DFT results

V_O containing one H in amorphous Al_1Sn_2Zn_4O_x | DD-PBE0 (remark: a learned potential made the glass; not checked against measurements; leaves out levels buried in the valence band; some of its traps are shallow in r2SCAN, and may ionise in a larger cell) | standard deviation over sites of the filled Kohn-Sham defect level (charge -1) 0.25 eV
H_O in a-SnZnO (Sn:Zn = 1:2) | HSE06 (relaxed in HSE06) (remark: a learned potential made the glass; not checked against measurements; leaves out levels buried in the valence band; some of its traps are shallow in r2SCAN, and may ionise in a larger cell) | standard deviation over sites of the filled Kohn-Sham defect level (charge -1) 0.50 eV
O vacancy in amorphous In–Si–O with a cation ratio In:Si of 14:1 | r²SCAN (remark: a learned potential made the glass; probably too shallow; leaves out levels buried in the valence band; some of its traps are shallow in r2SCAN, and may ionise in a larger cell) | standard deviation over sites of the filled Kohn-Sham defect level (charge 0) 0.33 eV